DFT results

DFT-PBEsol predicts that a single Mo adatom on graphene under 1.5% of biaxial tension (remark: the same calculation in r2SCAN+rVV10 missed its lab check on barriers; assumes that the spin changes freely along the path; functionals disagree on its spin) has a hopping barrier along the easiest diffusion direction of 0.531 eV. DFT-PBEsol predicts that a single Al adatom on Pt(111) under 1.5% of biaxial tension (remark: not checked against measurements) has a hopping barrier along the easiest diffusion direction of 0.257 eV. r2SCAN+rVV10 predicts that one adsorbed Ni atom on a (110)-oriented W substrate compressed by 3% along both in-plane directions (remark: not checked against measurements) has a hopping barrier along the easiest diffusion direction of 0.516 eV. rev-vdW-DF2 predicts that an isolated Na adatom on H-terminated Ge(100)-(2×1) (one H per dimer atom) (remark: the same calculation in r2SCAN+rVV10 missed its lab check on barriers; it lies within the top layers, so is no ordinary adatom) has a hopping barrier along the easiest diffusion direction of 0.057 eV and an adatom migration barrier for hopping in the second most favorable direction of 0.325 eV.